Calculated properties

We ran r2SCAN meta-GGA on Sr2Ga2Si (C2/m, monoclinic) and found that its unscreened plasma energy of free electrons is 2.74 eV, its least unscreened plasma energy over polarisations is 1.50 eV, its lowest plasmon is 12.12 eV, its sunlight absorbed by an opaque piece is 53 %, its daylight through a 10 nm film is 28 % and its width of hyperbolic range is 0.05 eV.
We ran r2SCAN meta-GGA on SrZn6Al4 (P-6m2) and found that its reflectance (450 nm) is 77 %, its reflectance (550 nm) is 79 %, its reflectance (633 nm) is 77 % and its reflectance (650 nm) is 77 %.